Computed values

perovskite SrBiO3(10-1) grown on tetragonal InGaAs2(112) [zincblende (110)], fit 4 | r2SCAN+rVV10 | work of separation 1.63 J/m² | shortest distance across 1.81 Å | interface dipole -0.384 eV
cubic InNi2Sc [Fm-3m, no. 225] | r²SCAN | formation energy -0.5 eV/atom
hexagonal V2AlC(0001) grown on orthorhombic BiVO4(001) | r2SCAN+rVV10 (remark: this method failed a lab check: work of separation) | work of separation 3.13 J/m²
ilmenite-type CaSnO3(0001) on cubic Xe(111) | r2SCAN+rVV10 with HSE06 band edges | valence offset (film less substrate) 1.78 eV | conduction offset (film less substrate) -0.386 eV
tetragonal Nb2LaRbO7 [P4/mmm, no. 123], (001) surface plane | r²SCAN | surface energy 0.3 J/m2
cuprite Cu2O(111) on rhombohedral Al4C3(0001) | r2SCAN+rVV10 with HSE06 band edges | valence offset (film less substrate) -0.416 eV | conduction offset (film less substrate) -0.606 eV
monoclinic AlCdCuTe3 [Cm, no. 8] | DD-RSH-CAM with spin-orbit coupling | computed excess of the least direct gap over the band gap by DD-RSH-CAM 0.00 eV
rhombohedral Bi(01-12) grown on trigonal SiO2(01-11) | r2SCAN+rVV10 (remark: this method failed a lab check: work of separation) | work of separation 0.268 J/m²
Pm-3m VIr3(110) on Pnnm FeAs2(010), fit 2 | r2SCAN+rVV10 | shortest distance across 2.39 Å | interface dipole -0.162 eV
GaAs/Al0.375Ga0.625As0.875P0.125 (substrate: GaAs(001)) | HSE06 with spin–orbit coupling | electron barrier from the first layer into the second 0.342 eV | hole barrier from the first layer into the second 0.258 eV | computed first layer's gap 1.30 eV | computed second layer's gap 1.90 eV
orthorhombic Fe4YSi2 [Pnnm, no. 58] | r²SCAN | smallest cell that fits MgO(001) within 2% 115 Å² | strain at the best simple match to MgO(001) 10.3 %
monoclinic As2Te3(100) on rhombohedral RbErS2(10-11), fit 2 | r2SCAN+rVV10 with HSE06 band edges (remark: 4f levels left out) | valence offset (film less substrate) 0.877 eV | conduction offset (film less substrate) -1.62 eV
fcc Rh(111) grown on hexagonal AuSn(10-11), fit 2 | r2SCAN+rVV10 | work of separation 3.09 J/m² | shortest distance across 2.55 Å | contact potential 0.920 eV
Ni(110) contact to single-layer SnS | r2SCAN+rVV10 (remark: the sheet didn't stay whole) | unrelaxed work of separation 3.00 J/m² | spacing 1.40 Å | work function of the contact 4.39 eV | change of vacuum level on adding the sheet -0.528 eV
WTeS on PtSeS | HSE06 with r2SCAN's spin-orbit shift | computed lower sheet's gap 2.11 eV | computed upper sheet's gap 1.65 eV
mullite-type Bi2Al4O9(100) on tetragonal CuInS2(110), fit 2 | r2SCAN+rVV10 with HSE06 band edges | valence offset (film less substrate) -1.54 eV | conduction offset (film less substrate) 1.13 eV